Simulation summary

Crystal	Symmetry	Theory	Bulk modulus [GPa]
Pb4CaS5	Immm, orthorhombic	LDA	65
RbInSeS	P2/m	SevenNet-l3i5 (machine-learned potential)	35